CHGNet 0.3.0+D3(BJ) (machine-learned potential) predicts that Sr2SnZrO6 in P4/mmm (at 12 GPa) has an average volume per atom of 13.2 Å³ per atom.